La3Pt4 (space group R-3)
functional: DFT (r2SCAN)
intraband plasma frequency: 2.47 eV
RMS Fermi velocity: 3.39 ×10⁵ m/s
ρλ: 30.2 ×10⁻¹⁶ Ω m²
lowest plasma frequency ωp: 2.07 eV
plasma frequency along the direction where it is highest: 3.12 eV
figure of merit ρλ along the optimal transport axis: 21.1 ×10⁻¹⁶ Ω m²

Ni2In9 (space group P2/m)
functional: DFT (r2SCAN)
intraband plasma frequency: 5.41 eV
RMS Fermi velocity: 8.03 ×10⁵ m/s
ρλ: 14.3 ×10⁻¹⁶ Ω m²
lowest plasma frequency ωp: 4.97 eV
plasma frequency along the direction where it is highest: 6.07 eV
figure of merit ρλ along the optimal transport axis: 11.2 ×10⁻¹⁶ Ω m²

Ca2IrPd3As4 (space group P-4m2)
functional: DFT (r2SCAN)
intraband plasma frequency: 3.73 eV
RMS Fermi velocity: 4.62 ×10⁵ m/s
ρλ: 18.2 ×10⁻¹⁶ Ω m²
lowest plasma frequency ωp: 3.04 eV
plasma frequency along the direction where it is highest: 4.03 eV
figure of merit ρλ along the optimal transport axis: 15.3 ×10⁻¹⁶ Ω m²

BaCa2LaAu (space group P4/mmm)
functional: DFT (r2SCAN)
intraband plasma frequency: 2.49 eV
RMS Fermi velocity: 2.97 ×10⁵ m/s
ρλ: 25.7 ×10⁻¹⁶ Ω m²
lowest plasma frequency ωp: 2.29 eV
plasma frequency along the direction where it is highest: 2.84 eV
figure of merit ρλ along the optimal transport axis: 19.9 ×10⁻¹⁶ Ω m²